Simulation summary

formula & case & functional & remark & energy required to remove the F atom to a free atom, with the Fermi level at the VBM of amorphous InGaZnO4 [eV] & Eb(F) at EF = midgap of a-InGaZnO4 (vs. free F atom, Eb > 0 means bound) [eV] & energy released on binding a free F atom, with the Fermi level at the conduction-band minimum of amorphous InGaZnO4 [eV] \\
\hline
tungsten on gallium's site with extra fluorine near the interface of amorphous SiO2 on amorphous InGaZnO4, model 2 & d_int = 2.5 Å (in a-InGaZnO4, from interface #1) & HSE06 & one site in one model; includes a wider rearrangement of the stack; a lower state of another sort isn't counted; not checked against measurements & 1.77 & 3.08 & 4.42 \\